First-principles data

[DFT (r2SCAN)] W2Co21B6 in Fm-3m, (111) surface: work function = 4.52 eV
[DFT (r2SCAN)] scandium monotelluride(10-10) surface in P6_3/mmc, No. 194: work function = 3.48 eV
[DFT (r2SCAN)] Os2Ge3 in P-4c2, (112) surface: work function = 4.66 eV
[DFT (r2SCAN)] Y2BC2(001) surface in I4/mmm, No. 139: work function = 3.09 eV
[DFT (r2SCAN)] Fe6Ta7(11-20) surface in R-3m, No. 166: work function = 4.30 eV
[r²SCAN+rVV10] Te3Se(20-3) surface in C2/m, No. 12: work function = 5.01 eV
[DFT (r2SCAN)] Nb2Zr2C3(10-17) surface in R-3m, No. 166: work function = 3.92 eV
[r²SCAN+rVV10] PtBaAs2(010) surface in Cmcm, No. 63: work function = 4.57 eV